Calculated properties

Q: What does MEAM (force field) give for MnFeCo2 (110) [P4mm] (3.4 Å film)?
A: The surface energy is 1.90 J/m2.

Task: estimate the SevenNet-l3i5 (machine-learned potential) result for Hf2CH (11-20) [R-3m] (4.9 Å film).
Answer: surface energy 1.75 J/m2

Task: estimate the PBE result for IrPtSi2 (010) [P21/m] (7.2 Å film).
Answer: surface energy 1.85 J/m2

Task: estimate the PBE result for Al3P2As (010) [Imm2] (11.8 Å film) (remark: doubtful: it includes the strain energy of another functional's geometry).
Answer: surface energy 0.93 J/m2

Q: What does SevenNet-l3i5 (machine-learned potential) give for the (11-20) surface of NbVC [P3m1] (6.0 Å film)?
A: The surface energy is 2.94 J/m2.

Task: estimate the PET-MAD-S 1.6+D3(BJ) (machine-learned potential) result for BaGa2As2 (010) [P21/c] (5.1 Å film).
Answer: surface energy 0.82 J/m2

Task: estimate the r²SCAN result for the (110) facet of SnO2 (stannic oxide) [I-42d] (6.2 Å film) (remark: doubtful: it includes the strain energy of another functional's geometry).
Answer: surface energy 0.47 J/m2

Q: What does PBE give for CoAg (10-10) [R-3m] (3.9 Å film)?
A: The surface energy is 1.17 J/m2.

Task: estimate the SevenNet-l3i5 (machine-learned potential) result for Ga2AlN3 (11-20) [P3m1] (6.4 Å film).
Answer: surface energy 1.84 J/m2

Q: What does MACE-MPA-0 (machine-learned potential) give for half-Heusler TiFeSb (110) (8.3 Å film)?
A: The surface energy is 1.40 J/m2.

Task: estimate the PBEsol result for D022 titanium trialuminide (100) [I4/mmm] (3.8 Å film).
Answer: surface energy 1.93 J/m2

Task: estimate the EAM (force field) result for the (001) surface of Mo2Fe [Fmmm] (19.3 Å film).
Answer: surface energy 2.41 J/m2